[HSE06] half-Heusler ScNiBi: theoretical band gap E_g = 0.26 eV
[anisotropic Eliashberg theory in r2SCAN] YZrN2 in R-3m, spin-orbit: if heavy: superconducting transition temperature from anisotropic Eliashberg theory in r2SCAN, including any correction for spin-orbit coupling = 2.0 K
[PBEsol] Sc2Al5Si (113) surface in P4/mmm: surface energy σ = 1.25 J m⁻²
[r2SCAN+rVV10] Mg2Zn2N2IBr in Pbca: total magnetic moment per atom = 0.00 μ_B/atom
[r2SCANh] In2Al3As5 in I-4m2: formation enthalpy = -0.55 eV per atom
[r²SCAN] Lu2ZnS4 in R-3m: formation enthalpy = -1.92 eV per atom
[Eliashberg theory (on r2SCAN's linear response, with PBEsol's spin-orbit correction)] Ge3Te4 in R-3m, spin-orbit: if heavy: ξ_clean (r²SCAN, incl. spin-orbit coupling correction, if any) = 59 nm, superconducting gap variation across the Fermi surface (r2SCAN, SOC-corrected where applicable) = 23 %, electron–phonon coupling constant times mean square phonon energy (r2SCAN, including any spin–orbit correction) = 99 meV²
[r2SCAN+D4] orthorhombic GeS in Pnma: crystal density = 4.09 g/cm³ [expt.: density = 4.2 g/cm³ (orthorhombic, B16 type)]
[HSE06] Cd4In6Sb12Te in I-43m: theoretical direct band gap = 1.44 eV
[r²SCAN] TbB12 in Fm-3m: formation enthalpy = -0.27 eV per atom
[r2SCAN+U] MgNiP2O7 in Cc: G-modulus = 58 GPa, Young's modulus = 149 GPa
[G0W0 from PBEsol] K2SnNb3O9 in P3m1, start: PBEsol: G0W0 quasiparticle weight at the Fermi level (PBEsol starting point) = 0.62, band narrowing at E_F from PBEsol to G0W0 = 4 %, occupied band width W_occ (G0W0 starting from PBEsol) = 0.44 eV
[a learned potential, quasi-harmonic to first order, on a structure that the potential relaxed and DFT didn't] Os4Te3Se5 in R3: orientationally averaged coefficient of linear thermal expansion α at 300 K from a machine-learned interatomic potential = 6.5 10⁻⁶/K, mean linear thermal expansion coefficient from 300 to 1000 K predicted by a machine-learning potential = 6.8 10⁻⁶/K, thermodynamic Grüneisen parameter at 300 K computed with a machine-learned interatomic potential = 1.53, thermal pressure coefficient at 300 K from a machine-learning potential = 3.10 MPa/K, linear thermal expansion coefficient along the a axis at 300 K from a machine-learning potential = 6.6 10⁻⁶/K, coefficient of thermal expansion in the b direction at 300 K calculated with a machine learning interatomic potential = 6.6 10⁻⁶/K
[r²SCAN] Lu3Au3Bi4 in I-43d: atomic volume = 25.1 Å³ per atom
[r²SCAN] Zr9O2N4 in P-3c1: theoretical band gap E_g = 0.00 eV
[r²SCAN] LiTiB4 in P6/mmm, (0001) surface: work function φ = 2.41 eV